Simulation summary

DFT-PBEsol gives antipolar Pbca-ZrO2 with 3.12% of the host cations replaced by zinc and 1.56% of the oxygen sites left vacant to compensate (+2% biaxial strain relative to the polar phase's (111) plane, lowest-energy orientation for this phase, one Zr31ZnO63 SQS cell) (remark: not checked against measurements) a relative energy (polar Pca2_1 film = 0) of 6.5 meV per formula unit.